Calculated properties

PBEsol predicts that Co2Mn2N (P4/mmm, no. 123) (remark: doubtful) has a formation energy of -0.1 eV atom⁻¹. MACE-MPA-0 (machine-learned potential) gives K4PbI6 (Pbam) a formation energy of -1.4 eV atom⁻¹. r²SCAN gives Al5Mo (P6322, no. 182) a formation energy of -0.3 eV atom⁻¹. LDA gives Mo2W2Se3Te5 (P3m1, no. 156) (remark: doubtful: it includes the strain energy of another functional's geometry) a formation energy of -0.3 eV atom⁻¹. rVV10 gives Pb2Ge2Se2TeS (Pm, no. 6) a formation energy of -0.3 eV atom⁻¹. PBE+D3(BJ) predicts that InSbSeTe2 (R3m, no. 160) has a formation energy of -0.3 eV atom⁻¹. LDA predicts that SnPbAs2 (R3m, no. 160) has a formation energy of 0.1 eV atom⁻¹. PBE predicts that Sn5Si7 (P3m1, no. 156) has a formation energy of 0.2 eV atom⁻¹.